Simulation summary

Calculations on ReCl6 in R-3 with r2SCAN meta-GGA yield a Curie temp. of 278 K, a T_ord (mean field) of 359 K, a Weiss temperature of 359 K and a magnon bandwidth W of 257 meV. Experimentally, ReCl6 (phase not stated) has a Curie-Weiss temperature of -30 K (fit over 98-297 K, magnetic susceptibility). Calculations on Eu2SnO4 in Pbam with r2SCAN+U yield a Curie temp. of 47 K, a T_ord (mean field) of 69 K, a Weiss temperature of 69 K, a magnon bandwidth W of 9.5 meV, a spin-wave stiffness constant D of 10 meV Å² and an exchange stiffness constant A_ex of 0.58 pJ/m.